Simulation summary

Within scalar-relativistic ωB97M-V, a neutral C atom interacting with a neutral Ca atom in vacuum (lowest electronic state found, relative to the separated-atom limit) (remark: not checked against measurements) is found to have an interaction energy (0.8 Å apart) of 66.77 eV, an interaction energy (0.9 Å apart) of 38.29 eV, an interaction energy (1 Å apart) of 22.32 eV, an interaction energy (1.1 Å apart) of 13.38 eV, an interaction energy (1.2 Å apart) of 8.262 eV and an interaction energy (1.3 Å apart) of 5.154 eV.
Within scalar-relativistic ωB97M-V, a neutral V atom interacting with a neutral Nb atom in vacuum (lowest electronic state found, relative to the separated-atom limit) (remark: not checked against measurements) is found to have an interaction energy (0.6 Å apart) of 898.0 eV, an interaction energy (0.7 Å apart) of 523.3 eV, an interaction energy (0.8 Å apart) of 297.6 eV, an interaction energy (0.9 Å apart) of 170.7 eV, an interaction energy (1 Å apart) of 99.34 eV and an interaction energy (1.1 Å apart) of 57.84 eV.
Within scalar-relativistic Hartree-Fock, an isolated pair of neutral Y atoms (lowest electronic state found, relative to the separate atoms) (remark: not checked against measurements) is found to have an interaction energy (2.2 Å apart) of 2.566 eV, an interaction energy (2.4 Å apart) of 1.235 eV and an interaction energy (2.6 Å apart) of 0.132 eV.
Within scalar-relativistic r²SCAN, a neutral Cu atom interacting with a neutral Mo atom in vacuum (lowest electronic state found, relative to the separated-atom limit) (remark: not checked against measurements) is found to have an interaction energy (0.7 Å apart) of 558.9 eV, an interaction energy (0.8 Å apart) of 319.8 eV, an interaction energy (0.9 Å apart) of 191.9 eV, an interaction energy (1 Å apart) of 118.4 eV, an interaction energy (1.1 Å apart) of 73.97 eV and an interaction energy (1.2 Å apart) of 46.44 eV.
a neutral C atom interacting with a neutral P atom in vacuum (lowest electronic state found, relative to the separated-atom limit) was studied in scalar-relativistic MP2 (remark: not checked against measurements), where its interaction energy (0.7 Å apart) equals 96.32 eV, its interaction energy (0.8 Å apart) equals 61.63 eV, its interaction energy (0.9 Å apart) equals 36.23 eV, its interaction energy (1 Å apart) equals 18.93 eV, its interaction energy (1.1 Å apart) equals 7.880 eV and its interaction energy (1.2 Å apart) equals 1.234 eV.
Within scalar-relativistic r²SCAN, a neutral Al atom interacting with a neutral Cs atom in vacuum (lowest electronic state found, relative to the separated-atom limit) (remark: not checked against measurements) is found to have an interaction energy (2 Å apart) of 4.433 eV, an interaction energy (2.2 Å apart) of 1.974 eV, an interaction energy (2.4 Å apart) of 0.648 eV, an interaction energy (2.6 Å apart) of -0.074 eV and an interaction energy (2.8 Å apart) of -0.457 eV.
Within scalar-relativistic Hartree-Fock, an isolated pair of neutral Ru and Os atoms (lowest electronic state found, relative to the separate atoms) (remark: not checked against measurements) is found to have an interaction energy (0.4 Å apart) of 7591.7 eV, an interaction energy (0.45 Å apart) of 5266.7 eV, an interaction energy (0.5 Å apart) of 3721.8 eV, an interaction energy (0.6 Å apart) of 2005.2 eV, an interaction energy (0.7 Å apart) of 1150.6 eV and an interaction energy (0.8 Å apart) of 671.5 eV.
Within scalar-relativistic MP2, a neutral Fe atom interacting with a neutral Ag atom in vacuum (lowest electronic state found, relative to the separated-atom limit) (remark: not checked against measurements) is found to have an interaction energy (1.3 Å apart) of 33.73 eV, an interaction energy (1.5 Å apart) of 14.35 eV, an interaction energy (1.6 Å apart) of 8.926 eV and an interaction energy (1.8 Å apart) of 2.769 eV.
Within scalar-relativistic LDA, a neutral O atom interacting with a neutral Mg atom in vacuum (lowest electronic state found, relative to the separated-atom limit) (remark: not checked against measurements) is found to have an interaction energy (0.7 Å apart) of 85.83 eV, an interaction energy (0.8 Å apart) of 55.18 eV, an interaction energy (0.9 Å apart) of 36.47 eV, an interaction energy (1 Å apart) of 22.72 eV, an interaction energy (1.1 Å apart) of 12.54 eV and an interaction energy (1.2 Å apart) of 5.623 eV.
Within scalar-relativistic Hartree-Fock, an isolated Hg⁰–Hg⁰ atom pair (lowest electronic state found, relative to the separated-atom limit) (remark: not checked against measurements) is found to have an interaction energy (1.6 Å apart) of 35.08 eV, an interaction energy (1.8 Å apart) of 16.06 eV, an interaction energy (2 Å apart) of 7.471 eV, an interaction energy (2.2 Å apart) of 3.623 eV, an interaction energy (2.4 Å apart) of 1.860 eV and an interaction energy (2.6 Å apart) of 1.020 eV.
a neutral Rb atom interacting with a neutral Ba atom in vacuum (lowest electronic state found, relative to the separated-atom limit) was studied in scalar-relativistic MP2 (remark: not checked against measurements), where its interaction energy (0.4 Å apart) equals 5523.9 eV, its interaction energy (0.45 Å apart) equals 3941.6 eV, its interaction energy (0.6 Å apart) equals 1706.0 eV, its interaction energy (0.7 Å apart) equals 1014.9 eV, its interaction energy (0.8 Å apart) equals 620.4 eV and its interaction energy (0.9 Å apart) equals 402.3 eV.
Within scalar-relativistic r²SCAN, an isolated pair of neutral P and Sr atoms (lowest electronic state found, relative to the separate atoms) (remark: not checked against measurements) is found to have an interaction energy (0.5 Å apart) of 1145.0 eV, an interaction energy (0.6 Å apart) of 645.6 eV, an interaction energy (0.7 Å apart) of 397.0 eV, an interaction energy (0.8 Å apart) of 261.7 eV, an interaction energy (0.9 Å apart) of 177.2 eV and an interaction energy (1 Å apart) of 119.2 eV.